{"compound": "IrNi", "space_group": "R-3m", "method": "PBEsol+SOC", "D(E) averaged from about 0.2 eV below to about 0.2 eV above E_F [states/eV per atom]": 1.504}
{"compound": "(11-20) GaPt2Y surface", "space_group": "P63/mmc", "system": "10.8 Å film", "method": "PBEsol", "D(E) averaged from about 0.2 eV below to about 0.2 eV above E_F [states/eV per atom]": 0.456}
{"compound": "(11-20) Cu2LaP2 surface", "space_group": "P-3m1", "system": "7.9 Å film", "method": "r2SCAN", "D(E) averaged from about 0.2 eV below to about 0.2 eV above E_F [states/eV per atom]": 0.510}
{"compound": "(100) Zr2Si surface", "space_group": "I4/mmm", "system": "3.9 Å film", "method": "PBEsol", "D(E) averaged from about 0.2 eV below to about 0.2 eV above E_F [states/eV per atom]": 1.390}
{"compound": "(010) eta-Sn4Au surface", "space_group": "Ccce", "system": "5.9 Å film", "method": "PBEsol", "remark": "doubtful", "D(E) averaged from about 0.2 eV below to about 0.2 eV above E_F [states/eV per atom]": 0.531}
{"compound": "LuAgSn", "system": "(10-10) film, about 8 Å thick, with Au for the outermost Ag", "method": "HSE06", "D(E) averaged from about 0.2 eV below to about 0.2 eV above E_F [states/eV per atom]": 0.469}
{"compound": "Sc5GeS4", "system": "slab model of the (110) surface, about 12 Å thick ({210} on the underlying cubic axes), with Y for the outermost Sc", "method": "r2SCAN", "D(E) averaged from about 0.2 eV below to about 0.2 eV above E_F [states/eV per atom]": 0.461}
{"compound": "(10-10) MnY6As2 surface", "space_group": "P-62m", "system": "13.5 Å film", "method": "HSE06", "D(E) averaged from about 0.2 eV below to about 0.2 eV above E_F [states/eV per atom]": 0.413, "electron spin polarization in an energy window around E_F [%]": -2.15, "largest on-site spin moment [μ_B]": 4.128}
{"compound": "NbTiHf2N4", "space_group": "I-4m2", "method": "r2SCAN+SOC", "D(E) averaged from about 0.2 eV below to about 0.2 eV above E_F [states/eV per atom]": 0.414}
{"compound": "Y2NBi", "space_group": "P4/nmm", "system": "(100) surface, 11.3 Å film", "method": "PBEsol", "D(E) averaged from about 0.2 eV below to about 0.2 eV above E_F [states/eV per atom]": 0.148}
{"compound": "GaNi4Ta", "space_group": "C2/m", "method": "r2SCAN+rVV10", "D(E) averaged from about 0.2 eV below to about 0.2 eV above E_F [states/eV per atom]": 0.514}
{"compound": "NbMnCoGa", "space_group": "F-43m", "system": "(110) surface, 10.4 Å film", "method": "PBEsol", "D(E) averaged from about 0.2 eV below to about 0.2 eV above E_F [states/eV per atom]": 0.647, "electron spin polarization in an energy window around E_F [%]": -26.73, "largest on-site spin moment [μ_B]": 3.107}